Calculated properties

r²SCAN predicts that the (10-10) surface of Co4ZnGa3 (R-3m) (3.5 Å film) has a net magnetic moment μ of 0.73 μ_B/atom. HSEsol gives MgPb2Sn2Se5 (No. 44) a calculated bandgap energy of 0.36 eV. optB88-vdW predicts that Sn substituting for S in CdI2-type SiS2 (P-3m1) (1 in 48) (remark: doubtful: it includes the strain energy of another functional's geometry) has a substitution energy of 3.29 eV. PBEsol predicts that a C_O center in La9Al3O2 (No. 164) (1 of 4 replaced) has a substitution energy of 5.24 eV.